DFT results

PBEsol on HSE06 geometries run on C [Fd-3m], Li on C's site, charge 0, spin 3/2, about C3v symmetry, nucleus: C with 4 C at 1.49 to 1.55 Å, 4.16 Å from the atom with the most spin, mean of 3 alike finished: isotropic HFCC for ¹³C = -3.23 MHz, dipolar ¹³C hyperfine coupling constant T (A∥ = a_iso + 2T) = 0.90 MHz, net spin within the atom's Voronoi cell = 0.013 electrons
r2SCAN on HSE06 geometries run on 4H-SiC, defect pair of an O interstitial and a Mg-on-Si substitution, 4H polytype, charge +1, spin 1/2, on the quasi-cubic site of Si, about C1 symmetry, nucleus: C with 3 Si at 1.82 to 1.83 Å and 1 Mg at 2.02 Å, 3.52 Å from the atom with the most spin (remark: in a test radical the isotropic part was over 25% off the all-electron value) finished: isotropic HFCC for ¹³C = 16.7 MHz, dipolar ¹³C hyperfine coupling constant T (A∥ = a_iso + 2T) = 12.7 MHz